Relaxed structures from a DFT study of V on Al's site at the threading screw (c-type) dislocation in AlN (P63mc)

They can include metastable forms and reference structures, such as a clean host or a free molecule. Learned potentials proposed many of the starting structures, and made any amorphous part.

The defect in the dipole's cell (Al335N336V, charge -2, net moment 4 μB), relaxed in r2SCAN:
672
Lattice="17.0646 -18.8737 2.4891 20.2065 18.8737 -2.4891 0 0 9.9566" pbc="T T T"
N 26.644 11.686 -1.412
N 17.384 11.664 -1.335
N 15.864 14.313 -1.344
N 20.461 11.69 -1.201
N 23.554 11.694 -1.23
N 18.91 14.406 -1.088
Al 14.234 9.891 -1.032
N 22.006 14.403 -1.036
Al 26.67 9.88 -0.871
Al 15.805 7.223 -0.829
Al 25.119 7.187 -0.754
Al 17.354 9.884 -0.768
Al 15.8 12.547 -0.829
N 20.441 17.108 -0.77
Al 18.905 7.189 -0.652
Al 20.454 9.888 -0.654
Al 23.561 9.887 -0.689
Al 25.116 12.578 -0.668
Al 17.353 4.504 -0.562
Al 22.013 7.186 -0.627
Al 18.894 12.589 -0.619
Al 22.004 12.585 -0.566
Al 20.462 4.493 -0.476
Al 23.582 4.484 -0.538
Al 17.32 15.277 -0.495
Al 20.44 15.278 -0.371
N 34.376 1.815 -0.216
N 4.91 4.504 -0.098
Al 1.791 0.882 0.11
Al 4.89 0.881 0.104
N 31.235 1.878 0.084
N 7.977 4.609 0.101
Al 26.568 -0.95 0.232
Al 14.123 -0.92 0.199
Al 35.946 0.877 0.168
N 9.332 2.07 0.178
N 32.85 4.54 0.23
Al 7.935 0.927 0.26
Al 32.776 0.874 0.319
N 9.596 7.199 0.399
Al 15.773 -3.577 0.494
Al 25.088 -3.601 0.493
Al 6.448 3.594 0.489
N 11.153 9.88 0.533
N 11.069 -4.496 0.607
N 29.772 -4.543 0.623
N 11.157 4.498 0.589
Al 29.657 -1.497 0.678
Al 11.064 1.501 0.674
N 29.718 4.518 0.677
Al 12.669 -3.524 0.827
Al 7.977 6.347 0.809
N 12.71 7.199 0.755
Al 26.604 -6.356 0.87
Al 28.078 -3.796 0.894
Al 31.327 3.549 0.925
Al 9.446 3.77 0.887
N 28.188 7.199 0.877
N 14.262 9.893 0.869
N 12.874 1.96 1.04
N 26.634 9.881 1.028
N 7.978 -4.484 1.065
N 31.458 -1.96 1.057
N 26.612 4.499 1.096
N 14.283 4.551 1.094
N 15.82 7.207 1.072
N 25.082 7.192 1.143
N 17.368 9.894 1.13
N 15.822 12.59 1.063
Al 11.133 -6.282 1.185
N 9.559 -1.738 1.233
N 28.178 1.77 1.179
Al 11.119 6.304 1.164
N 18.905 7.179 1.248
N 20.454 9.893 1.247
N 23.543 9.896 1.211
N 25.093 12.597 1.235
Al 9.574 -8.988 1.324
Al 29.741 -6.301 1.256
N 17.349 4.472 1.338
Al 29.781 6.283 1.284
N 21.997 7.183 1.274
Al 12.676 9.002 1.308
N 18.912 12.606 1.279
N 22.001 12.601 1.333
N 4.901 -4.475 1.357
N 20.447 4.47 1.425
N 23.544 4.474 1.365
N 17.358 15.32 1.395
Al 9.564 -3.62 1.522
N 6.426 -1.775 1.54
N 25.076 1.771 1.534
Al 28.206 3.614 1.533
Al 28.222 8.98 1.468
Al 14.226 11.703 1.455
N 20.453 15.303 1.527
Al 8.016 -6.301 1.559
Al 31.335 -3.673 1.596
N 15.773 1.748 1.575
Al 12.706 3.682 1.557
Al 14.239 6.346 1.57
Al 26.663 6.294 1.628
Al 15.789 9.011 1.614
N 3.345 -1.77 1.685
N 34.363 -1.745 1.681
N 18.884 1.767 1.661
N 21.991 1.767 1.661
Al 25.106 8.981 1.717
Al 17.338 11.695 1.744
Al 26.652 11.65 1.671
Al 15.735 14.423 1.717
Al 17.338 6.298 1.808
Al 18.895 8.989 1.797
Al 22.002 8.987 1.832
Al 23.552 11.682 1.848
Al 6.464 -3.61 1.927
Al 15.777 3.608 1.91
Al 25.119 3.599 1.935
Al 20.45 6.29 1.905
Al 23.559 6.288 1.85
Al 20.443 11.689 1.874
N 17.304 -0.93 1.986
N 20.421 -0.926 1.968
N 23.513 -0.937 1.986
N 1.79 0.924 2.011
N 4.896 0.929 2.01
Al 18.87 14.392 1.988
Al 21.994 14.379 2.04
Al 3.35 -3.601 2.09
N 14.099 -0.974 2.119
N 26.526 -0.95 2.088
Al 29.405 0.826 2.1
N 7.943 0.941 2.125
N 35.937 0.929 2.062
Al 18.891 3.6 2.066
Al 22.005 3.595 2.074
Al 7.874 -0.885 2.237
Al 10.664 -0.713 2.211
Al 14.142 0.948 2.185
Al 26.572 0.879 2.196
N 32.729 0.959 2.233
N 18.865 -14.377 2.347
N 18.872 -3.611 2.254
N 21.983 -3.618 2.262
Al 17.324 0.911 2.33
Al 23.549 0.904 2.328
Al 20.428 17.073 2.298
N 15.747 -14.37 2.446
N 20.428 -6.298 2.434
N 15.755 -3.615 2.39
N 25.091 -3.634 2.398
Al 32.663 -0.987 2.4
Al 1.781 -0.911 2.397
Al 4.882 -0.912 2.351
N 29.479 -0.897 2.36
Al 35.915 -0.915 2.411
Al 20.442 0.908 2.354
N 10.972 1.003 2.437
N 6.469 3.619 2.395
N 17.316 -11.685 2.526
N 20.424 -11.682 2.491
N 18.874 -8.989 2.523
N 17.321 -6.296 2.493
N 23.541 -6.312 2.522
N 23.519 -11.653 2.607
N 15.771 -8.994 2.64
N 21.978 -8.983 2.551
N 14.209 -11.661 2.705
N 25.096 -9.005 2.727
N 14.211 -6.333 2.696
N 12.64 -3.677 2.733
N 28.177 -3.707 2.745
Al 15.746 -1.765 2.727
Al 18.874 -1.781 2.657
Al 21.979 -1.785 2.664
Al 3.339 1.778 2.691
N 9.551 3.695 2.747
N 8.022 6.323 2.709
N 26.643 -6.338 2.768
Al 25.053 -1.792 2.77
Al 34.36 1.746 2.828
Al 6.427 1.784 2.785
N 31.302 3.706 2.822
Al 17.309 -15.3 2.896
Al 20.414 -15.299 2.869
N 12.646 -8.983 2.894
Al 20.433 -4.479 2.905
Al 18.872 -12.601 3.044
N 11.082 -11.665 3.004
Al 17.332 -4.477 2.966
Al 23.536 -4.488 2.98
Al 28.095 -1.842 2.991
Al 4.9 4.482 2.977
Al 14.204 -15.304 3.069
Al 15.771 -12.599 3.15
Al 21.966 -12.59 3.086
Al 20.426 -9.89 3.111
Al 18.883 -7.184 3.071
Al 21.978 -7.179 3.091
N 11.086 -6.296 3.087
Al 9.49 1.851 3.054
N 11.16 6.276 3.065
Al 17.333 -9.899 3.152
Al 23.514 -9.873 3.221
N 9.536 -8.982 3.223
Al 15.794 -7.201 3.198
N 29.772 -6.295 3.153
Al 14.246 -4.534 3.179
Al 7.973 4.522 3.232
N 29.737 6.307 3.184
N 12.713 8.97 3.209
Al 14.233 -9.885 3.336
Al 25.073 -7.201 3.265
Al 26.618 -4.521 3.254
Al 12.728 -1.954 3.317
Al 32.894 4.539 3.28
Al 12.676 -12.576 3.395
N 9.424 -3.723 3.391
N 31.329 -3.591 3.442
Al 31.383 1.964 3.406
N 28.065 3.735 3.414
N 28.193 8.995 3.368
N 14.272 11.675 3.354
Al 26.635 -9.878 3.468
Al 12.681 -7.198 3.484
N 7.957 -6.327 3.459
N 12.674 3.526 3.455
N 14.253 6.272 3.465
N 26.608 6.335 3.53
Al 9.566 7.194 3.47
N 15.812 8.976 3.512
Al 11.124 -9.893 3.631
Al 28.191 -7.185 3.567
N 25.082 8.997 3.618
Al 11.129 9.895 3.612
N 17.374 11.679 3.64
N 26.637 11.673 3.572
N 15.85 14.393 3.613
Al 11.103 -4.511 3.673
Al 29.75 -4.465 3.721
Al 11.075 4.499 3.686
Al 29.748 4.493 3.743
N 17.352 6.268 3.706
N 18.909 8.974 3.696
N 21.999 8.983 3.734
N 23.551 11.699 3.749
Al 9.568 -7.207 3.844
N 6.428 -3.576 3.837
N 10.962 -1.372 3.804
N 29.627 1.433 3.752
N 15.79 3.563 3.802
N 25.071 3.575 3.846
N 20.448 6.271 3.805
N 23.536 6.277 3.753
Al 12.666 7.196 3.844
N 20.46 11.689 3.776
Al 28.218 7.197 3.947
Al 14.23 9.896 3.946
N 18.92 14.396 3.891
N 22.014 14.403 3.942
N 3.34 -3.573 3.989
N 18.89 3.572 3.965
N 21.985 3.57 3.974
N 7.9 -0.869 4.083
N 14.135 0.868 4.1
N 26.561 0.862 4.053
Al 14.204 4.492 4.148
Al 15.781 7.196 4.148
Al 26.663 9.874 4.111
Al 15.793 12.594 4.116
Al 7.965 -4.595 4.181
Al 9.285 -2.055 4.215
N 4.878 -0.878 4.25
N 17.315 0.877 4.223
N 23.525 0.871 4.229
Al 27.965 2.038 4.209
Al 26.616 4.58 4.218
Al 25.094 7.213 4.227
Al 17.342 9.889 4.203
N 20.485 17.107 4.202
N 1.792 -0.879 4.295
N 35.957 -0.87 4.3
N 32.815 -0.791 4.293
N 20.432 0.878 4.253
Al 12.478 1.773 4.261
Al 18.89 7.188 4.324
Al 20.447 9.888 4.324
Al 23.553 9.895 4.29
Al 25.116 12.581 4.311
Al 4.896 -4.504 4.435
Al 17.322 4.495 4.413
Al 23.549 4.495 4.444
Al 21.999 7.191 4.352
Al 18.895 12.584 4.358
Al 22.003 12.586 4.412
V 30.671 -1.462 4.497
Al 20.442 4.494 4.502
Al 17.349 15.281 4.472
N 15.811 -1.822 4.622
N 18.898 -1.811 4.556
N 22.009 -1.814 4.565
N 3.373 1.807 4.591
Al 15.718 1.805 4.596
Al 20.453 15.277 4.601
Al 6.426 -1.81 4.677
N 25.143 -1.82 4.672
Al 34.326 -1.773 4.707
N 6.511 1.806 4.686
Al 18.874 1.806 4.73
Al 21.994 1.802 4.741
Al 25.094 1.794 4.657
N 34.436 1.84 4.724
N 17.309 -15.264 4.796
N 20.422 -15.265 4.77
N 20.444 -4.5 4.805
Al 3.337 -1.808 4.768
N 18.876 -12.581 4.944
N 17.336 -4.505 4.865
N 23.565 -4.508 4.883
N 28.31 -1.895 4.853
N 9.692 1.853 4.912
N 4.934 4.495 4.88
N 14.19 -15.261 4.964
N 15.761 -12.575 5.05
N 21.984 -12.574 4.987
N 20.435 -9.886 5.012
N 18.886 -7.195 4.971
N 21.995 -7.191 4.993
Al 20.456 -0.885 5.046
N 17.33 -9.896 5.052
N 23.541 -9.88 5.12
N 15.791 -7.223 5.097
N 14.27 -4.61 5.075
N 26.687 -4.532 5.146
N 12.918 -2.071 5.148
Al 17.357 -0.881 5.058
Al 23.574 -0.886 5.073
Al 1.806 0.882 5.087
Al 4.925 0.879 5.092
Al 35.971 0.881 5.135
N 8.053 4.51 5.122
Al 17.289 -17.099 5.205
N 14.214 -9.87 5.234
N 25.109 -7.211 5.162
Al 14.313 -0.925 5.225
Al 26.777 -0.938 5.162
Al 8.121 0.922 5.189
N 31.528 2.069 5.245
N 32.9 4.618 5.177
N 12.657 -12.526 5.286
Al 18.898 -3.577 5.333
Al 22.004 -3.581 5.339
Al 32.918 0.889 5.316
Al 18.864 -14.4 5.424
N 26.668 -9.894 5.366
N 12.652 -7.199 5.386
N 9.608 7.186 5.368
Al 15.76 -14.404 5.523
N 11.093 -9.88 5.531
N 28.239 -7.208 5.465
Al 20.44 -6.277 5.513
Al 15.799 -3.593 5.456
Al 25.115 -3.585 5.485
Al 6.472 3.577 5.483
N 11.155 9.869 5.51
Al 17.329 -11.7 5.603
Al 20.423 -11.691 5.569
Al 18.885 -8.987 5.6
Al 21.978 -8.977 5.632
Al 17.346 -6.285 5.567
Al 23.544 -6.28 5.604
N 11.092 -4.497 5.572
N 29.831 -4.492 5.63
N 11.178 4.496 5.58
N 29.724 4.521 5.645
Al 23.512 -11.672 5.694
Al 15.799 -9.001 5.72
N 9.54 -7.195 5.745
Al 11.188 -1.496 5.652
Al 29.824 1.33 5.695
N 12.707 7.184 5.741
Al 14.237 -11.673 5.78
Al 25.084 -8.988 5.806
Al 14.272 -6.345 5.789
Al 26.648 -6.294 5.84
Al 28.226 -3.531 5.814
Al 9.578 3.528 5.807
Al 8.017 6.291 5.779
N 28.185 7.215 5.848
N 14.264 9.874 5.846
Al 12.804 -3.767 5.862
Al 12.68 -8.993 5.972
N 9.379 -1.957 6.026
N 28.018 1.925 6.027
Al 31.416 3.744 5.956
N 14.272 4.485 6.03
N 15.814 7.184 6.044
N 26.644 9.904 6.01
N 15.852 12.533 6.017
Al 11.123 -11.682 6.088
N 7.968 -4.548 6.085
N 26.616 4.543 6.121
N 25.081 7.209 6.127
N 17.374 9.87 6.103
Al 11.132 -6.3 6.151
Al 29.75 -6.263 6.23
N 12.69 1.742 6.197
Al 11.116 6.284 6.154
Al 29.776 6.3 6.249
N 18.908 7.173 6.225
N 20.458 9.889 6.226
N 23.546 9.904 6.19
N 25.105 12.608 6.21
Al 9.575 -8.993 6.3
N 4.903 -4.47 6.335
N 17.35 4.474 6.316
N 23.547 4.47 6.344
N 22 7.182 6.254
Al 12.678 8.988 6.286
N 18.921 12.594 6.26
N 22.009 12.602 6.312
N 20.452 4.469 6.403
Al 28.228 8.994 6.447
Al 14.241 11.675 6.425
N 17.383 15.3 6.38
Al 9.544 -3.677 6.545
N 15.822 1.775 6.5
Al 12.685 3.623 6.488
Al 14.234 6.302 6.524
N 20.471 15.302 6.501
Al 8.011 -6.341 6.561
Al 31.353 -3.549 6.553
N 34.509 -1.766 6.609
N 6.48 -1.746 6.573
N 31.496 -1.701 6.557
N 25.113 1.74 6.556
N 18.902 1.769 6.632
N 22.007 1.763 6.643
Al 28.207 3.644 6.574
Al 26.663 6.327 6.626
Al 15.79 8.991 6.587
Al 26.675 11.685 6.649
N 3.372 -1.766 6.67
Al 25.111 8.998 6.699
Al 17.359 11.658 6.722
Al 15.839 14.286 6.727
Al 17.341 6.296 6.785
Al 23.563 6.288 6.83
Al 18.902 8.979 6.775
Al 22.008 8.987 6.811
Al 23.564 11.689 6.826
Al 6.472 -3.605 6.906
N 20.454 -0.926 6.946
Al 15.784 3.612 6.888
Al 25.128 3.59 6.913
Al 20.454 6.287 6.884
Al 20.454 11.684 6.854
N 17.351 -0.929 6.964
N 23.572 -0.938 6.967
N 1.82 0.926 6.989
N 4.941 0.931 6.988
N 35.985 0.935 7.044
Al 18.898 3.6 7.041
Al 18.9 14.379 6.968
Al 22.011 14.38 7.019
N 17.322 -17.061 7.104
Al 3.358 -3.599 7.071
N 26.777 -1.001 7.079
N 14.309 -0.938 7.09
N 8.148 0.975 7.11
Al 22.012 3.593 7.055
N 18.89 -3.612 7.233
N 22.001 -3.619 7.238
Al 8.109 -0.946 7.178
Al 11.573 0.73 7.175
Al 14.368 0.889 7.199
Al 26.746 0.914 7.162
N 32.915 0.973 7.204
N 18.877 -14.377 7.325
Al 4.927 -0.91 7.333
Al 33.032 -0.874 7.302
Al 30.285 -0.558 7.264
Al 17.362 0.912 7.304
Al 20.46 0.908 7.333
Al 23.577 0.902 7.315
Al 20.465 17.066 7.288
N 15.764 -14.36 7.423
N 20.438 -6.3 7.413
N 15.779 -3.618 7.362
N 25.118 -3.634 7.379
N 11.285 -0.987 7.405
Al 1.815 -0.909 7.376
Al 36 -0.911 7.389
N 6.491 3.615 7.379
N 17.325 -11.681 7.504
N 20.435 -11.686 7.47
N 18.881 -8.991 7.501
N 21.988 -8.992 7.531
N 17.331 -6.299 7.469
N 23.55 -6.309 7.503
N 23.544 -11.683 7.59
N 15.779 -8.985 7.619
Al 18.904 -1.781 7.638
Al 22.013 -1.785 7.638
N 14.226 -11.637 7.679
N 25.103 -9.011 7.702
N 14.228 -6.319 7.689
N 26.66 -6.35 7.729
N 12.698 -3.69 7.721
N 28.238 -3.693 7.722
Al 15.82 -1.782 7.747
Al 25.145 -1.779 7.704
N 29.821 1.155 7.664
Al 3.368 1.78 7.665
Al 6.499 1.766 7.721
N 9.607 3.678 7.713
N 8.034 6.33 7.672
Al 20.428 -15.3 7.846
Al 34.435 1.79 7.839
N 31.345 3.739 7.824
Al 17.32 -15.298 7.873
N 12.65 -8.973 7.872
Al 17.347 -4.482 7.94
Al 20.446 -4.48 7.883
Al 14.218 -15.287 8.032
Al 18.879 -12.6 8.022
N 11.09 -11.652 7.99
Al 18.891 -7.186 8.049
Al 23.551 -4.482 7.962
Al 12.758 -1.844 8.023
Al 4.912 4.475 7.958
Al 15.779 -12.59 8.125
Al 21.978 -12.599 8.067
Al 17.339 -9.896 8.131
Al 20.432 -9.893 8.089
Al 21.986 -7.183 8.07
N 11.091 -6.27 8.052
N 29.782 -6.325 8.128
N 11.163 6.294 8.056
N 29.741 6.304 8.15
Al 23.526 -9.891 8.197
N 9.539 -8.963 8.201
Al 15.804 -7.196 8.185
Al 25.083 -7.205 8.234
Al 14.275 -4.517 8.206
Al 26.642 -4.536 8.186
Al 31.389 1.901 8.175
Al 8 4.534 8.161
N 12.714 8.977 8.186
Al 14.241 -9.869 8.315
Al 28.187 -1.956 8.288
Al 9.516 1.956 8.301
Al 32.924 4.54 8.297
N 28.196 8.989 8.347
N 14.273 11.664 8.327
Al 12.705 -12.531 8.379
Al 26.637 -9.892 8.443
N 31.439 -3.759 8.438
N 9.575 -3.52 8.443
N 12.825 3.723 8.358
N 14.293 6.326 8.425
Al 12.685 -7.186 8.458
Al 28.193 -7.2 8.545
N 7.998 -6.268 8.456
N 28.213 3.559 8.469
N 26.646 6.285 8.52
Al 9.566 7.194 8.453
N 15.825 8.989 8.488
Al 11.126 -9.878 8.612
Al 11.146 4.51 8.645
N 25.095 8.984 8.597
Al 11.124 9.881 8.591
Al 11.175 -4.492 8.67
Al 29.779 -4.527 8.69
Al 29.809 4.508 8.741
N 17.366 6.275 8.688
N 23.551 6.268 8.729
N 18.919 8.97 8.676
N 22.006 8.979 8.712
Al 9.585 -7.187 8.835
N 6.459 -3.561 8.797
N 29.878 -1.311 8.811
N 11.283 1.378 8.778
N 15.822 3.576 8.798
N 25.105 3.558 8.805
N 20.46 6.269 8.784
Al 12.683 7.206 8.811
N 18.912 3.572 8.941
Al 28.231 7.19 8.935
N 3.36 -3.572 8.969
N 14.346 0.871 9.046
N 22.007 3.569 8.953
Al 8.045 -4.487 9.139
N 8.115 -0.865 9.094
N 26.749 0.846 9.068
Al 14.284 4.596 9.146
Al 31.563 -2.029 9.173
N 4.934 -0.876 9.226
N 32.987 -0.842 9.156
N 17.371 0.878 9.204
N 20.46 0.878 9.232
N 23.575 0.871 9.208
Al 28.474 1.737 9.155
Al 12.962 2.056 9.183
Al 26.694 4.483 9.168
Al 9.77 -1.771 9.258
N 1.819 -0.88 9.275
N 36 -0.878 9.29
Al 4.927 -4.492 9.411
N 18.868 -1.809 9.539
N 21.976 -1.817 9.536
Al 6.53 -1.803 9.593
N 15.732 -1.806 9.649
N 25.053 -1.842 9.595
N 3.348 1.809 9.565
N 6.436 1.822 9.617
Al 15.822 1.811 9.635
Al 25.195 1.787 9.587
N 20.436 -15.263 9.746
Al 3.375 -1.807 9.74
Al 34.425 -1.801 9.742
Al 18.912 1.808 9.716
Al 22.03 1.801 9.716
N 17.324 -15.258 9.774
N 17.309 -4.496 9.843
N 20.428 -4.5 9.783
N 14.216 -15.239 9.938
N 18.878 -12.577 9.922
N 23.538 -4.517 9.861
N 12.552 -1.852 9.881
N 15.768 -12.563 10.026
N 21.987 -12.581 9.967
N 17.324 -9.884 10.031
N 20.431 -9.887 9.99
N 18.874 -7.19 9.95
N 21.983 -7.195 9.969
Al 17.319 -0.878 10.048
Al 20.434 -0.885 10.024
Al 23.53 -0.89 10.039
N 23.533 -9.89 10.094
N 15.767 -7.191 10.082
N 25.081 -7.244 10.134
N 26.595 -4.644 10.08
N 14.191 -4.51 10.097
N 27.931 -2.126 10.113
Al 17.322 -17.092 10.185
N 14.212 -9.862 10.214
N 12.67 -12.525 10.277
N 26.663 -9.899 10.345
Al 18.88 -3.576 10.31
Al 21.986 -3.581 10.318
Al 18.876 -14.397 10.402
N 12.638 -7.188 10.356
N 28.22 -7.226 10.448
Al 15.777 -14.388 10.5
Al 20.426 -11.691 10.547
N 11.093 -9.874 10.509
Al 20.431 -6.276 10.49
Al 17.332 -11.691 10.582
Al 18.881 -8.983 10.579
Al 21.974 -8.98 10.607
Al 17.334 -6.275 10.55
Al 23.531 -6.289 10.577
Al 23.515 -11.678 10.664
Al 15.789 -8.981 10.699
N 9.543 -7.186 10.732
Al 14.244 -11.664 10.765
Al 25.071 -9.007 10.783
Al 14.231 -6.29 10.761
Al 12.678 -8.981 10.95
Al 11.127 -11.678 11.061
N 17.301 -17.063 12.085
